First-principles data

| crystal | system | theory | remark | shortest Ni–Si bond [Å] | longest Ni–Si bond [Å] | min. Ni-C bond length (C in adsorbate) [Å] | maximum bond length r_max(Ni–C_ads) [Å] |
|---|---|---|---|---|---|---|---|
| bare NiSi(010), in the setting Pnma, whose b is the shortest axis | surface Ni atom (bonded to 4 Si, and to 2 C of the adsorbate; 0.2 Å above the adsorbate-free surface's top heavy atom) beside intact adsorbed benzene, coverage 0.89 per nm² | r2SCAN+rVV10 | the thin slab distorts; the surface is metastable, as it has a lower form | 2.25 | 2.36 | 2.10 | 2.21 |